Si-O acid hydrolysis step in wet etching of Ga silicate with aqueous H3O⁺ (cluster model SiF3-OGa(OH)2(H2O)), 3 additional explicit water molecules, 1 M etchant, associative mechanism by ωB97M-V/C-PCM//B3LYP-D4 (remark: this method missed its lab check; includes the metal's uptake of water; the metal may hold too few waters; forms with a further bridge, which can be much lower, were left out) -> G_rel of TS4 (Si-O scission, H transfer, T = 25 °C, isolated reactants as zero) 12.9 kJ/mol, ΔG of the product complex vs. separated reactants (25 °C) -6.6 kJ/mol
aqueous cleavage of the Si-O bond of SiF3-OAl(OH)3⁻ (a cluster model of a silicate of Al) by HF with H3O⁺, 1 M pre-complexed etchant, +3 explicit H2O, associative route by r2SCAN-D4/SMD//B3LYP-D4 (remark: this method missed its lab check; in ωB97M-V/SMD it lies below a neighboring minimum, so is no barrier from that side; includes the metal's uptake of water; the metal may hold too few waters; forms with a further bridge, which can be much lower, were left out) -> fourth transition-state free energy with respect to infinitely separated reactants (hydrogen transfer, 25 °C) -50.5 kJ/mol
wet-etch step in which aqueous NH2O⁻ breaks the SiHF-Si bond on a Si(100)-like edge of the H-capped Si10 cage, 3 additional explicit water molecules, 1 M etchant, associative mechanism by ωB97M-V/C-PCM//B3LYP-D4 (remark: this method missed its lab check) -> fourth transition-state free energy with respect to infinitely separated reactants (hydrogen transfer, 25 °C) -22.9 kJ/mol, ΔG of the product complex vs. separated reactants (25 °C) -131.0 kJ/mol
the aqueous cleavage of the Si-N bond of Si(NH2)2(OH)-N(SiH3)2 (a cluster model of silicon nitride) by HF with H3PO4, 3 further explicit waters, etchant at 1 mol/L, its parts already together, associative path by ωB97M-V/SMD//B3LYP-D4 (remark: this method missed its lab check) -> ΔG‡ of TS4 (Si–O bond scission) measured from the separated reactants at 25 °C -51.7 kJ/mol, ΔG for forming the fourth intermediate, an adduct, from the isolated reactants at 25 °C -71.1 kJ/mol, Gibbs energy of the fifth transition state relative to the separated reactants (Si-O forms, 25 °C) -53.4 kJ/mol, Gibbs free energy at 25 °C of adduct intermediate Int5 referenced to the infinitely separated reactants -75.5 kJ/mol, Gibbs energy of the sixth transition state relative to the separated reactants (2 H transfers, 25 °C) -50.5 kJ/mol, relative free energy ΔG of the adduct intermediate Int6 at 25 °C with the separated reactants taken as zero -75.7 kJ/mol
the aqueous cleavage of the Si-O bond of Si(OH)F2-OSiH3 (a cluster model of SiO2) by F⁻, 4 further explicit waters, etchant at 1 mol/L, associative path by PBE0-D3(BJ)/SMD//B3LYP-D4 (remark: this method missed its lab check; in ωB97M-V/SMD it lies below a neighboring minimum, so is no barrier from that side) -> fourth transition-state free energy with respect to infinitely separated reactants (hydrogen transfer, 25 °C) 43.4 kJ/mol
hydrolytic Si–O bond scission by water alone in aqueous SiF3-OSn(OH)3 (a molecular model of tin silicate), model with 3 extra explicit waters, reacting associatively in pure water by PBE0-D3(BJ)/SMD//B3LYP-D4 (remark: this method missed its lab check; no saddle was found, so a constrained structure stands in for it; includes the metal's uptake of water; the metal may hold too few waters; forms with a further bridge, which can be much lower, were left out) -> ΔG‡ of TS4 (Si–O bond scission) measured from the separated reactants at 25 °C -10.8 kJ/mol
the aqueous cleavage of the Si-N bond of Si(NH2)3-NH2 (a cluster model of silicon nitride) by NH3, 3 further explicit waters, etchant at 1 mol/L, associative path by ωB97M-V/C-PCM//B3LYP-D4 (remark: this method missed its lab check; in ωB97M-V/SMD it lies below a neighboring minimum, so is no barrier from that side) -> ΔG‡ of TS4 (Si–N bond scission) measured from the separated reactants at 25 °C 65.3 kJ/mol
cleavage of the Si–Si bond in the Si cluster model SiH(SiH3)F-SiH3 by aqueous NH2O⁻, 3 additional explicit water molecules, 1 M etchant, associative mechanism by PBE0-D3(BJ)/SMD//B3LYP-D4 (remark: this method missed its lab check; in ωB97M-V/SMD it lies below a neighboring minimum, so is no barrier from that side) -> fourth transition-state free energy with respect to infinitely separated reactants (hydrogen transfer, 25 °C) 19.4 kJ/mol
attack by H2O2, with retention of its O–O bond, that ruptures the Zr–O bond of a ZrF3-OZr(OH)3 cluster representing ZrO2 in aqueous medium, 3 additional explicit H₂O, etchant at 1 mol L⁻¹, path starting with binding of the new group at the metal center by PBE0-D3(BJ)/SMD//B3LYP-D4 (remark: this method missed its lab check; includes the metal's uptake of water; the metal may hold too few waters; forms with a further bridge, which can be much lower, were left out) -> ΔG‡ of TS4 (Zr–O bond scission) measured from the separated reactants at 25 °C -47.2 kJ/mol
wet etching of the Si-O bond of SiF3-OAl(OH)3⁻ by H3PO4 (cluster model of a silicate of Al), 3 additional explicit water molecules, 1 M etchant, associative mechanism by ωB97M-V/SMD//B3LYP-D4 (remark: this method missed its lab check; includes the metal's uptake of water; the metal may hold too few waters; forms with a further bridge, which can be much lower, were left out) -> fourth transition-state free energy with respect to infinitely separated reactants (hydrogen transfer, 25 °C) -1.0 kJ/mol, ΔG for forming the fourth intermediate, an adduct, from the isolated reactants at 25 °C -3.5 kJ/mol, free energy of TS5 (Si-O bond breaking) at 25 °C with respect to the separated reactants 27.7 kJ/mol, ΔG of the product complex vs. separated reactants (25 °C) -1.4 kJ/mol
cleavage of the Si–O bond in the cluster model Si(NH2)2(OH)–OSiH3 of silicon oxynitride by HF with HCl in water, 1 M pre-complexed etchant, +3 explicit H2O, associative route by r2SCAN-D4/SMD//B3LYP-D4 (remark: this method missed its lab check) -> ΔG‡ of TS4 measured from the separated reactants (Si–O bond-forming step, 25 °C) -85.4 kJ/mol, ΔG for forming the fourth intermediate, an adduct, from the isolated reactants at 25 °C -104.1 kJ/mol, Gibbs free energy at 25 °C of adduct intermediate Int5 referenced to the infinitely separated reactants -91.6 kJ/mol, relative free energy ΔG of the adduct intermediate Int6 at 25 °C with the separated reactants taken as zero -79.2 kJ/mol, Gibbs energy of the seventh transition state relative to the separated reactants, Si-O breaks, 25 °C -71.5 kJ/mol, ΔG of the product complex vs. separated reactants (25 °C) -103.6 kJ/mol
HF2⁻-mediated Si–O bond scission in the SiO2 model cluster SiF3-OSiH3 in water, 6 additional explicit water molecules, 1 M etchant, associative mechanism by ωB97M-V/C-PCM//B3LYP-D4 (remark: this method missed its lab check) -> ΔG‡ of TS4 (Si–O bond scission) measured from the separated reactants at 25 °C -16.6 kJ/mol, ΔG of the product complex vs. separated reactants (25 °C) -21.6 kJ/mol